First-principles data

Nb5Ga3 (I4/mcm) was studied in r2SCAN (remark: the crystal is unstable), where its exothermicity of the H2 uptake reaction equals 1.57 eV per molecule. Within r2SCAN, the (20-21) surface of SrCu6As4 (P-6m2) is found to have an E_surf of 0.52 J/m². a (111)-oriented Ca2BiMnO6 surface (P-1, no. 2) was studied in r2SCAN, where its E_surf equals 0.68 J/m². Within r2SCAN, Co2ZnSi (Fm-3m, no. 225) is found to have a heat of formation of -0.24 eV/atom. Within r²SCAN+rVV10, ZnAu2(CN)4 (C2/c, no. 15) is found to have a net magnetization of 0.00 μB per atom. Within r2SCAN, Dy3Co3Cu (Cmcm, no. 63) is found to have a bulk elastic modulus of 90 GPa. Within r2SCAN, KVN2 (Fd-3m, no. 227) is found to have a net magnetization of 0.00 μB per atom. Ti2GaC MAX phase was studied in derived from VASP (r²SCAN) and from the RPA on formation and cohesion (on r²SCAN's orbitals), where its shift in formation energy E_f on going from DFT to RPA equals 0.054 eV/atom. Mg3Ga2Se6 (R3) was studied in r²SCAN+rVV10, where its modulus of elasticity in shear equals 17 GPa and its tensile modulus equals 44 GPa. Within r2SCAN, kalistrontite (K2Sr(SO4)2) is found to have a theoretical density of 3.32 g cm⁻³, an energy relative to competing phases of -10 meV/atom and a cohesive energy of the solid of 4.70 eV/atom. Experiment gives it a density of 3.2 g/cm³ (kalistrontite). Within r²SCAN+rVV10, Ba3Sc4O9 (R-3m) is found to have a calculated Eg of 3.96 eV. CrTiTe4 (C2/m, no. 12) was studied in r2SCAN, where its volume per atom equals 27.9 Å³ per atom. Within r2SCAN, KTi12Se16 (P-1, no. 2) is found to have a modulus of elasticity in shear of 42 GPa and a tensile modulus of 99 GPa. Within r²SCAN+rVV10, hexagonal VSi2 is found to have a heat of formation of -0.49 eV/atom. As measured, it has a formation enthalpy of -30 kcal/mol (298 K). Within r2SCAN, Ti8O13 (R-3) is found to have a theoretical density of 4.08 g cm⁻³, an energy relative to competing phases of 29 meV/atom and a cohesive energy of the solid of 6.73 eV/atom. CaRh2Ge2 (I4/mmm) was studied in r2SCAN, where its net magnetization equals 0.00 μB per atom.